First-principles data

r2SCAN meta-GGA run on vanadium(V) oxide (No. 43) finished: VB1–VB2 splitting = 0.00 eV
r2SCAN meta-GGA run on NaYW2O8 (No. 82) finished: VB1–VB2 splitting = 0.00 eV
r2SCAN meta-GGA run on Sc3AlO6 (No. 36) finished: VB1–VB2 splitting = 0.00 eV
r2SCAN+rVV10 run on KNaSnS3 (No. 63) finished: VB1–VB2 splitting = 0.00 eV
r2SCAN meta-GGA run on Li2ScO2F (No. 59) finished: VB1–VB2 splitting = 0.18 eV
r2SCAN meta-GGA run on CuGaOS (P21/c) finished: VB1–VB2 splitting = 0.00 eV
r2SCAN meta-GGA run on Fr2KBiF6 (No. 225) finished: VB1–VB2 splitting = 1.98 eV
r2SCAN+rVV10 run on C11H14Cl2O (No. 4) finished: VB1–VB2 splitting = 0.00 eV
r2SCAN+rVV10 run on Cs5SiAs3 (No. 62) finished: VB1–VB2 splitting = 0.00 eV
r2SCAN+rVV10 run on BSeF (No. 11) finished: VB1–VB2 splitting = 0.00 eV
r2SCAN meta-GGA run on Na4MgF6 (R-3c) finished: VB1–VB2 splitting = 0.00 eV
r2SCAN meta-GGA run on InNbO4 (P2/c) finished: VB1–VB2 splitting = 0.01 eV
r2SCAN meta-GGA run on Bi14O20(SeO4) (P1) finished: VB1–VB2 splitting = 0.01 eV
r2SCAN+rVV10 run on RbAs (No. 19) finished: VB1–VB2 splitting = 0.00 eV
r2SCAN+rVV10 run on Zn(BF4)2 (C2/c) finished: VB1–VB2 splitting = 0.00 eV
r2SCAN meta-GGA run on Na4PbGe2S6 (No. 5) finished: VB1–VB2 splitting = 0.75 eV
r2SCAN+rVV10 run on In2HfI2Br4 (No. 12) finished: VB1–VB2 splitting = 0.25 eV
r2SCAN+rVV10 run on TlIn4Br5 (No. 71) finished: VB1–VB2 splitting = 0.26 eV
r2SCAN meta-GGA run on cuprous sulfide (No. 62) finished: VB1–VB2 splitting = 0.00 eV
r2SCAN+rVV10 run on C10H16ClCuN4S2 (No. 15) finished: VB1–VB2 splitting = 0.00 eV
r2SCAN meta-GGA run on Pr2Ti3O8Cl2 (No. 60) finished: VB1–VB2 splitting = 0.00 eV
r2SCAN meta-GGA run on SrLuAgS3 (No. 12) finished: VB1–VB2 splitting = 0.62 eV
r2SCAN meta-GGA run on Ca3CdON2 (P4/mmm) finished: VB1–VB2 splitting = 0.00 eV
r2SCAN meta-GGA run on RbLaF4 (Pnma) finished: VB1–VB2 splitting = 0.00 eV
r2SCAN meta-GGA run on Na2MgSi5O12 (P2/c) finished: VB1–VB2 splitting = 0.00 eV
r2SCAN+rVV10 run on RbKGeS3 (No. 12) finished: VB1–VB2 splitting = 0.02 eV
r2SCAN+rVV10 run on CsKSiSe2S (C2/m) finished: VB1–VB2 splitting = 0.00 eV
r2SCAN meta-GGA run on Rb2BO2(OH) (No. 62) finished: VB1–VB2 splitting = 0.00 eV
r2SCAN meta-GGA run on Ra3In2O5F2 (No. 139) finished: VB1–VB2 splitting = 0.00 eV
r2SCAN+rVV10 run on BaSrS2 (No. 129) finished: VB1–VB2 splitting = 0.00 eV
r2SCAN+rVV10 run on Bi2ZnSe4 (No. 12) finished: VB1–VB2 splitting = 0.01 eV
r2SCAN meta-GGA run on Ca7HfN6 (No. 72) finished: VB1–VB2 splitting = 0.00 eV